According to PET-OMAD-S (machine-learned potential), tetragonal Hf3 Te1 [#82] has an elastic constant C44 of 42.07 GPa, a ν_VRH of 0.320, a longitudinal wave speed cL in a polycrystal of 3.797 km/s, a polycrystalline shear wave velocity of 1.953 km/s and a Debye temperature (elastic) of 234.0 K.
According to r²SCAN, monoclinic Cu2 Ge1 S2 Se2 Zn1 [#5] has a V/N of 20.1 Å^3/atom.
According to HSEsol, MnRh5Cu2 [I4/mmm] (-0.8% biaxial strain in the (100) plane) has an average DOS within approximately ±0.2 eV of the Fermi level of 0.672 states/eV per atom, a spin polarization around the Fermi energy of 28.27 % and a maximum spin magnetic moment on a single atom of 4.155 μ_B.
At the HSE06 level, triclinic Ag1 Mn1 O2 [#2] shows a maximum spin magnetic moment on a single atom of 3.281 μ_B.